Simulation summary

Within r²SCAN with half a core hole, the O atom (of those within 4 Å) whose 1s level changes most at an O vacancy (charge +2) in non-crystalline InGaZnO₄ (remark: such values missed their lab check; a learned potential made the glass; some sites include a lasting rearrangement of the glass) is found to have an average shift in the center of gravity of the O K-edge absorption relative to the same atom without the defect (6 sites with 1 In and 2 Ga nearest neighbors) of -0.05 eV, a shift of the centroid of the O K-edge absorption (relative to the same atom without the defect, mean over the 6 sites where it's bonded to 1 In, 1 Ga and 1 Zn) of -0.09 eV, a shift of the centroid of the O K-edge absorption (relative to the same atom without the defect, mean over the 9 sites where it's bonded to 1 In, 1 Ga and 2 Zn) of -0.21 eV and an average shift in the center of gravity of the O K-edge absorption relative to the same atom without the defect (3 sites with 1 In and 2 Zn nearest neighbors) of -0.28 eV.